DFT results

When In3Se2S [Cm, #8] ((001)-plane biaxial strain: +3%, cell clamped out of plane) is calculated with PBE+D3(BJ), the mean distance to the nearest neighbour is 2.631 Å, the shortest distance from In to its first shell of neighbours is 2.570 Å and the longest distance from In to its first shell of neighbours is 2.816 Å.

We ran PBEsol on TlScS2 [P63/mmc] (+2% biaxial strain in the (0001) plane, other dimensions held) and found that its mean distance to the nearest neighbour is 2.744 Å, its shortest distance from Sc to its first shell of neighbours is 2.601 Å and its longest distance from Sc to its first shell of neighbours is 2.601 Å.

When Zn3S2Te [P3m1] (+2% biaxial strain in the (0001) plane, other dimensions held) is calculated with LDA, the mean distance to the nearest neighbour is 2.363 Å, the shortest distance from Te to its first shell of neighbours is 2.539 Å and the longest distance from Te to its first shell of neighbours is 2.612 Å.

We ran PBE on ScAl2InO6 [R3, #146] (same cell size and shape as ScInGa2O6) and found that its mean distance to the nearest neighbour is 1.980 Å and its mean distance from the Al site to its 6 nearest neighbours is 2.025 Å.

We ran PBE on a freestanding sheet of HfTaTe4 (in-plane strain: +2%, biaxial) and found that its mean distance to the nearest neighbour is 2.847 Å, its height between the outermost atoms is 3.567 Å, its shortest distance from Hf to its first shell of neighbours is 2.889 Å and its longest distance from Hf to its first shell of neighbours is 2.891 Å.

When InP [P63mc] (on the lattice of InAs) is calculated with PBEsol, the mean distance to the nearest neighbour is 2.633 Å and the mean distance from the P site to its 4 nearest neighbours is 2.637 Å.

We ran PBEsol on NbWMoSi6 [Fmm2] (+1.6% biaxial strain in the (001) plane, other dimensions held) and found that its mean distance to the nearest neighbour is 2.624 Å, its shortest distance from Si to its first shell of neighbours is 2.612 Å and its longest distance from Si to its first shell of neighbours is 2.697 Å.

When Hf2ZrNb2N5 [Immm, #71] ((001)-plane biaxial strain: +2.25%, cell clamped out of plane) is calculated with PBEsol, the mean distance to the nearest neighbour is 2.242 Å, the shortest distance from N to its first shell of neighbours is 2.217 Å and the longest distance from N to its first shell of neighbours is 2.277 Å.

We ran rev-vdW-DF2 on ordered Ta0.5Nb0.5WS4 [P-6m2, #187] (same cell size and shape as TaNbW2Se8) and found that its mean distance to the nearest neighbour is 2.481 Å and its mean distance from the S site to its 3 nearest neighbours is 2.481 Å.

When clinocervantite (SbO2) (uniaxial [100] strain of +3%, laterally clamped) is calculated with PBEsol, the mean distance to the nearest neighbour is 2.015 Å, the shortest distance from Sb to its first shell of neighbours is 1.983 Å and the longest distance from Sb to its first shell of neighbours is 2.234 Å.

When Ba2FeWO6 [Fm-3m] (+2% biaxial strain in the (001) plane, other dimensions held) is calculated with PBEsol, the mean distance to the nearest neighbour is 2.155 Å, the shortest distance from O to its first shell of neighbours is 1.952 Å and the longest distance from O to its first shell of neighbours is 2.160 Å.

When epsilon-Cu3Sn [Pmmn, #59] (uniaxial [001] strain of -3%, laterally clamped) is calculated with PBEsol, the mean distance to the nearest neighbour is 2.584 Å, the shortest distance from Sn to its first shell of neighbours is 2.667 Å and the longest distance from Sn to its first shell of neighbours is 2.725 Å.

We ran PBE on a freestanding sheet of PbO (in-plane strain: +0.5%, biaxial) and found that its mean distance to the nearest neighbour is 2.349 Å, its height between the outermost atoms is 2.381 Å, its shortest distance from O to its first shell of neighbours is 2.349 Å and its longest distance from O to its first shell of neighbours is 2.349 Å.

We ran LDA on Ru3Co5 [Pmm2, #25] ((010)-plane biaxial strain: +3%, cell clamped out of plane) and found that its mean distance to the nearest neighbour is 2.479 Å, its shortest distance from Co to its first shell of neighbours is 2.467 Å and its longest distance from Co to its first shell of neighbours is 2.665 Å.

When SnMoS4 [P2_1/m, #11] ((001)-plane biaxial strain: -1.5%, cell clamped out of plane) is calculated with PBE+D3(BJ), the mean distance to the nearest neighbour is 2.469 Å, the shortest distance from Mo to its first shell of neighbours is 2.397 Å and the longest distance from Mo to its first shell of neighbours is 2.886 Å.

When Pd4AuAgSn4 [Pm, #6] (applied [100]–[010] shear of +4.5%) is calculated with r2SCAN, the mean distance to the nearest neighbour is 2.705 Å, the shortest distance from Sn to its first shell of neighbours is 2.629 Å and the longest distance from Sn to its first shell of neighbours is 3.123 Å.

We ran PBEsol on AgInCr4Se8 [F-43m, #216] ((111)-plane biaxial strain: -2.25%, cell clamped out of plane) and found that its mean distance to the nearest neighbour is 2.477 Å, its shortest distance from Ag to its first shell of neighbours is 2.503 Å and its longest distance from Ag to its first shell of neighbours is 2.508 Å.

We ran PBE on RuFe2Pd [P4/mmm] (-2.4% biaxial strain in the (001) plane, other dimensions held) (remark: doubtful) and found that its mean distance to the nearest neighbour is 2.550 Å, its shortest distance from Fe to its first shell of neighbours is 2.535 Å and its longest distance from Fe to its first shell of neighbours is 3.028 Å.

When a sheet of Ge is calculated with PBEsol, the mean distance to the nearest neighbour is 2.340 Å, the height between the outermost atoms is 0.000 Å, the lattice constant a is 4.053 Å and the mean distance from the Ge site to its 3 nearest neighbours is 2.340 Å.

We ran rVV10 on OsIrS4 [P2/m, #10] (same cell size and shape as OsIrSe4) and found that its mean distance to the nearest neighbour is 2.442 Å and its mean distance from the S site to its 3 nearest neighbours is 2.446 Å.

When AlOCl [P2/c, #13] (same cell size and shape as FeOCl) is calculated with rev-vdW-DF2, the mean distance to the nearest neighbour is 2.038 Å and the mean distance from the Al site to its 2 nearest neighbours is 1.882 Å.

We ran r2SCAN on Mo2GaC MAX phase ((11-20)-plane biaxial strain: -3.6%, cell clamped out of plane) and found that its mean distance to the nearest neighbour is 2.211 Å, its shortest distance from Ga to its first shell of neighbours is 2.642 Å and its longest distance from Ga to its first shell of neighbours is 3.063 Å.

When ordered NbTi3Si3.5Ge0.5 [Pmmm, #47] (applied [100]–[010] shear of +0.75%) is calculated with r2SCAN, the mean distance to the nearest neighbour is 2.596 Å, the shortest distance from Ti to its first shell of neighbours is 2.550 Å and the longest distance from Ti to its first shell of neighbours is 2.940 Å.

We ran r2SCAN on ordered RuGe0.75Si0.25 [R3, #146] ((0001)-plane biaxial strain: +2%, cell clamped out of plane) and found that its mean distance to the nearest neighbour is 2.431 Å, its shortest distance from Ru to its first shell of neighbours is 2.398 Å and its longest distance from Ru to its first shell of neighbours is 3.035 Å.

We ran PBEsol on a freestanding sheet of NbWS2Se2 (in-plane strain: -0.75%, biaxial) and found that its mean distance to the nearest neighbour is 2.447 Å, its height between the outermost atoms is 3.267 Å, its shortest distance from W to its first shell of neighbours is 2.393 Å and its longest distance from W to its first shell of neighbours is 2.535 Å.

When SnGe3 [P3m1] (+3% shear strain between [1-100] and [11-20]) is calculated with PBEsol, the mean distance to the nearest neighbour is 2.518 Å, the shortest distance from Sn to its first shell of neighbours is 2.590 Å and the longest distance from Sn to its first shell of neighbours is 2.662 Å.

We ran PBE on BiVO2Se2 [Cmmm] (on the lattice of BiTaO2Se2) and found that its mean distance to the nearest neighbour is 2.274 Å and its mean distance from the V site to its 4 nearest neighbours is 1.982 Å.

When CoAl2O4 [Fd-3m] (+3.6% biaxial strain in the (001) plane, other dimensions held) is calculated with PBEsol, the mean distance to the nearest neighbour is 1.942 Å, the shortest distance from O to its first shell of neighbours is 1.932 Å and the longest distance from O to its first shell of neighbours is 2.001 Å.

We ran r2SCAN on Al3PAsSb [P3m1, #156] (applied [0001]–[11-20] shear of +1.5%) and found that its mean distance to the nearest neighbour is 2.452 Å, its shortest distance from Al to its first shell of neighbours is 2.370 Å and its longest distance from Al to its first shell of neighbours is 2.658 Å.

We ran PBE on Ba2ZrTiO6 [Pmm2] (+1% biaxial strain in the (010) plane, other dimensions held) and found that its mean distance to the nearest neighbour is 2.159 Å, its shortest distance from Ti to its first shell of neighbours is 1.809 Å and its longest distance from Ti to its first shell of neighbours is 2.099 Å.

When Pd2Pt3Ni3 [Pmmm, #47] (same cell size and shape as Fe2Pt3Ni3) is calculated with PBEsol, the mean distance to the nearest neighbour is 2.554 Å and the mean distance from the Pd site to its 12 nearest neighbours is 2.611 Å.

We ran PBE on NbMo2CN2 [P3m1] (+3% shear strain between [0001] and [11-20]) and found that its mean distance to the nearest neighbour is 2.160 Å, its shortest distance from Mo to its first shell of neighbours is 2.140 Å and its longest distance from Mo to its first shell of neighbours is 2.247 Å.